Computed values

According to RPBE+U, KEuPd5Cu5 (Cmm2) (remark: doubtful) has a DOS within ~0.4 eV of E_F of 0.419 states/eV per atom and a spin polarisation near the Fermi level of 12.40 %. According to DFT-LDA, the niobium tungsten molybdenum sulfide NbW2MoS8 (P3m1) (biaxial ε_∥ = +2%, (0001) plane) (remark: doubtful) has a DOS within ~0.4 eV of E_F of 0.190 states/eV per atom. At the r²SCAN level, TaReS2Te2 (Imm2) (biaxial ε_∥ = +1.5%, (010) plane) shows a DOS within ~0.4 eV of E_F of 0.459 states/eV per atom, an elastic strain energy of 3.613 meV/atom and an average in-plane stress (tensile positive) of 1.616 GPa. According to r²SCAN, Pd4GeSi (P-6) (biaxial ε_∥ = -2.25%, (0001) plane) has a DOS within ~0.4 eV of E_F of 0.214 states/eV per atom, an elastic strain energy of 7.574 meV/atom and an average in-plane stress (tensile positive) of -3.984 GPa. According to r²SCAN, Eu3In2O5F2 (I4/mmm) (using the Ba3In2O5F2 cell parameters) (remark: doubtful) has a DOS within ~0.4 eV of E_F of 0.295 states/eV per atom and a spin polarisation near the Fermi level of 86.41 %. At the GGA-PBEsol level, the calcium tungsten oxide CaW6O18 (P6/mmm) shows a DOS within ~0.4 eV of E_F of 0.178 states/eV per atom. According to TPSS, ScRh6C2S2 (Pm) (biaxial ε_∥ = +3%, (100) plane) has a DOS within ~0.4 eV of E_F of 0.523 states/eV per atom. At the GGA-PBE level, the tungsten tantalum silicide WTaSi4 (Pmma) shows a DOS within ~0.4 eV of E_F of 0.505 states/eV per atom. According to GGA-PBEsol, cementite-type Pd3P (uniaxially strained by +1.6% along [010]) has a DOS within ~0.4 eV of E_F of 0.386 states/eV per atom, an elastic strain energy of 1.361 meV/atom and a σ (uniaxial, tension positive) of 2.027 GPa. At the DFT-LDA level, the zirconium tungsten titanium oxide ZrWTi2O8 (Pmmm) (remark: doubtful) shows a DOS within ~0.4 eV of E_F of 0.453 states/eV per atom. At the r²SCAN level, Pt4Au3Ag2Sn3 (P-3m1) (at 9 GPa) shows a DOS within ~0.4 eV of E_F of 0.354 states/eV per atom. According to vdW-DF-C09, Fe7CoPdNi5 intermetallic (P4mm) (biaxially strained by -1.5% in the (001) plane, cell otherwise fixed) has a DOS within ~0.4 eV of E_F of 0.961 states/eV per atom, a spin polarisation near the Fermi level of -13.12 % and a maximum site-projected spin moment of 2.560 Bohr magnetons.